## bixbyite indium(III) oxide, indium-site iridium (IrIn), S6-symmetric In site, charge +1, 1 unpaired electron
HSE06 (partly with r2SCAN force constants) + T-matrix results
remark: not checked against measurements; the defect's scattering is probably a little low; a charged defect's resonance can depend on the cell's size; leaves out scattering by the defect's spin or reorientation
lowest resonant phonon-scattering frequency (sharp or broad, from the scattering phase shifts): 3.8 THz

## 3C-silicon carbide (F-43m, No. 216), silicon-site lithium (LiSi), charge -1, 2 unpaired electrons
PBEsol (partly with r2SCAN force constants) + T-matrix results
remark: not checked against measurements; the defect's scattering is probably a little low; a charged defect's resonance can depend on the cell's size; leaves out scattering by the defect's spin or reorientation; rough, as its electronic state depends on the k-points; sensitive to a small gap between the defect's levels
lowest resonant phonon-scattering frequency (sharp or broad, from the scattering phase shifts): 12 THz